{"compound": "Li2CaCrO4", "space_group": "I-42m", "method": "r2SCAN", "density [g/cm³]": 3.27, "energy above competing phases [meV/atom]": 36, "cohesive energy [eV/atom]": 4.99}
{"compound": "corderoite (Hg3S2Cl2)", "method": "r2SCAN", "formation energy [eV per atom]": -0.54}
{"compound": "TcP4", "space_group": "Pbca, #61", "method": "HSE06", "calculated band gap [eV]": 1.61}
{"compound": "LiGaSe2", "space_group": "I-42d, #122", "method": "r²SCAN with spin-orbit coupling", "Rashba coefficient of the conduction edge in r2SCAN [eV Å]": 0.01, "valley splitting of the valence edge in r2SCAN [meV]": 0.000}